{"compound": "Sn-alloyed anatase TiO₂ with 6 Sn on the Ti sublattice per 8 formula units", "system": "one quasi-random cell, stress-free", "method": "r2SCAN+rVV10", "remark": "this method missed its lab check; these methods wrongly put other TiO2 phases below rutile", "energy with the rutile phase taken as zero [meV per formula unit]": 206.5}
{"compound": "Ga/Sb co-substituted anatase TiO₂ with 4 Ga and 4 Sb on the Ti sublattice per 8 f.u.", "system": "lowest arrangement found, stress-free", "method": "r2SCAN+rVV10", "remark": "this method missed its lab check; these methods wrongly put other TiO2 phases below rutile", "energy with the rutile phase taken as zero [meV per formula unit]": 273.4}
{"compound": "N/F co-substituted anatase TiO₂ with 1 N and 1 F on the O sublattice per 16 f.u.", "system": "lowest arrangement found, stress-free", "method": "r2SCAN+rVV10", "remark": "this method missed its lab check; these methods wrongly put other TiO2 phases below rutile", "energy with the rutile phase taken as zero [meV per formula unit]": -0.1}
{"compound": "α-PbO2-type TiO2 with 2 La for Ti and 1 O vacancy in 12 formula units", "system": "lowest arrangement found, stress-free", "method": "HSE06 on r2SCAN+rVV10 geometries", "remark": "the same calculation in r2SCAN+rVV10 missed its lab check; the rutile cell is probably only metastable; the rutile cell is partly reconstructed; the rutile cell can't hold a distortion that may lower it; the α-PbO2-type cell is probably only metastable; the α-PbO2-type cell is partly reconstructed; these methods wrongly put other TiO2 phases below rutile; the α-PbO2-type cell's phonons weren't tested", "energy with the rutile phase taken as zero [meV per formula unit]": -49.0}
{"compound": "α-PbO2-type TiO2 with 1 Y for Ti and 1 F for O in 8 formula units", "system": "lowest arrangement found, stress-free", "method": "HSE06 on r2SCAN+rVV10 geometries", "remark": "the same calculation in r2SCAN+rVV10 missed its lab check; the α-PbO2-type cell is partly reconstructed; these methods wrongly put other TiO2 phases below rutile; the α-PbO2-type cell's phonons weren't tested", "energy with the rutile phase taken as zero [meV per formula unit]": -11.6}
{"compound": "dysprosium-doped TiO₂ anatase (2 Dy in place of titanium and 1 vacant oxygen site in 8 formula units)", "system": "lowest arrangement found, stress-free", "method": "r2SCAN+rVV10", "remark": "this method missed its lab check; the anatase cell is probably only metastable; the anatase cell is partly reconstructed; these methods wrongly put other TiO2 phases below rutile", "energy with the rutile phase taken as zero [meV per formula unit]": -74.3}
{"compound": "anatase TiO2 with 2 Dy for Ti and 1 O vacancy in 16 formula units", "system": "lowest arrangement found, stress-free", "method": "DFT (PBEsol)", "remark": "the same calculation in r2SCAN+rVV10 missed its lab check; the rutile cell is partly reconstructed; the rutile cell can't hold a distortion that may lower it; the anatase cell is probably only metastable; these methods wrongly put other TiO2 phases below rutile", "energy with the rutile phase taken as zero [meV per formula unit]": -47.2}
{"compound": "brookite TiO₂ with 6 Ti replaced by Hf in a cell of 8 formula units", "system": "one quasi-random cell, stress-free", "method": "r2SCAN+rVV10", "remark": "this method missed its lab check; these methods wrongly put other TiO2 phases below rutile; the brookite cell's phonons weren't tested", "energy with the rutile phase taken as zero [meV per formula unit]": 8.5}